Calculated properties

Task: estimate the DFT-HSE06 result for C_{i} in GaAlSb2 (space group P-4m2, #115) (chemically ordered alloy).
Answer: distance from the C atom to its nearest neighbour, Al (charge +1) 1.94 Å, distance from the C atom to its nearest neighbour, Al (charge 0) 1.93 Å, distance from the C atom to its nearest neighbour, Ga (charge -1) 2.00 Å and distance from the C atom to its nearest neighbour, Ga (charge -2) 1.97 Å